First-principles data

crystal; space group; functional; remark; E_f [eV/atom]; experimental value
Ba₂Al₂O₅; Immm; DFT-LDA; doubtful: it includes the strain energy of another functional's geometry; -2.92; -
CeS₂; P4/nmm; DFT (PBEsol); -; -1.79; CeS2 (phase not stated): formation enthalpy -618.2 kJ/mol (298 K)
Sn₃Ge₇Si₂; Cm; r2SCAN meta-GGA; -; 0.10; -
Sr₂BiTaO₆; Fm3̄m; r2SCAN meta-GGA; -; -2.68; -